gas-phase dissociative ionization e⁻ + AlMe(OAc) → AlMe + OAc⁺ (rearranged) + 2 e⁻ | PBE0-D3(BJ)//ωB97X-D3(BJ) (remark: not checked against measurements) | thermochemical threshold at 0 K 12.02 eV